Compound & Symmetry & Case & Theory & Remark & Result \\
\hline
ScGaGe & Cmcm, No. 63 & - & SOGGA & - & volume 17 Å³ per atom \\
Sn3SiO & Cmcm, No. 63 & - & r²SCAN & - & calculated band gap 0.0 eV \\
CoAuCu3In & P3m1, No. 156 & - & GGA-PBEsol & - & formation energy 0.1 eV per atom \\
ZnSn2O3 & P4mm, No. 99 & - & r²SCAN+D3(BJ) & - & electron effective mass 0.84 electron masses \\
ordered In0.25Ga0.5Al0.25P & P-42m, No. 111 & - & HSE & - & calculated smallest direct gap 2.250 eV \\
Y2Cu2In & P4/mbm, No. 127 & uniaxial strain ε = +1.6% along [110] & GGA-PBEsol & - & volume 21 Å³ per atom \\
C4H12Cl2CoN20 & P4nc & at 8 GPa & GGA-PBEsol & - & lowest optical phonon at the zone centre (negative if imaginary) 76.19 cm⁻¹ \\
Fe2Ir4Pt3 & C2/m & - & PBEsol+DMFT & not the ground state & largest lasting moment of a d shell in the paramagnet 2.147 μB; largest instantaneous moment of a d shell 2.556 μB \\
Ir5CoNi2 & I4/mmm & - & GGA-PBEsol & - & volume 13 Å³ per atom \\
TiPtIn & P63/mmc, No. 194 & - & HSE & - & density of states within about 0.2 eV of the Fermi level 0.361 states/eV per atom \\
Zr2Ta2NbCo & C2/m & +2% uniaxial strain along [001] & MS1 & - & density of states within about 0.2 eV of the Fermi level 0.731 states/eV per atom \\
WS2 & - & nanosheet & HSE & - & electron affinity 4.0 eV \\
VW4Ge3 & I4/mcm & - & AM05 & doubtful: the average over energy may be far from the value at the Fermi level itself, and can even change the other way & density of states within about 0.4 eV of the Fermi level 0.547 states/eV per atom \\
C3H5N9 & P-1, No. 2 & under biaxial strain of -3% in the (001) plane & HSE06+D3 & - & lattice constant a 4.741 Å; lattice constant b 5.703 Å; lattice constant c 12.47 Å; density 1.717 g/cm³; mean distance to the nearest neighbour 1.186 Å; shortest distance from N to its first shell of neighbours 1.018 Å \\
C14H4O12 & P-1, No. 2 & - & HSE06+D3(BJ) & - & calculated band gap 3.1 eV \\
Hf2ReS3Se3 & Cm, No. 8 & - & MS1 & - & calculated band gap 0.0 eV \\